Computed values

Q: What does PBE+D3(BJ) give for an ultrathin sheet of indium(II) sulfide (two layers, parallel, S over In)?
A: The adhesion energy between the two layers is 0.284 J/m^2.

Q: What does DFT-LDA give for an ultrathin sheet of zirconium(IV) sulfide (two layers, turned 180°, S over S)?
A: The adhesion energy between the two layers is 0.112 J/m^2.

Task: estimate the PET-MAD-S 1.6+D3(BJ) (machine-learned potential) result for an ultrathin sheet of In2SeS (two layers, turned 180°, Se over a hollow).
Answer: adhesion energy between the two layers 0.286 J/m^2

Q: What does PBE+D3(BJ) give for an ultrathin sheet of BiInPBr (two layers, turned 180°, Bi over P)?
A: The adhesion energy between the two layers is 0.455 J/m^2.

Task: estimate the PBE+D4 result for an ultrathin sheet of indium(II) selenide (two layers, turned 180°, Se over In).
Answer: adhesion energy between the two layers 0.298 J/m^2

Task: estimate the RPBE+D3 result for a sheet of Bi2Te3 (two layers, parallel, Te over a deeper Te).
Answer: adhesion energy between the two layers 0.288 J/m^2

Q: What does PBEsol+D3 give for an ultrathin sheet of BiSbSe3 (two layers, turned 180°, Se over Sb)?
A: The adhesion energy between the two layers is 0.450 J/m^2.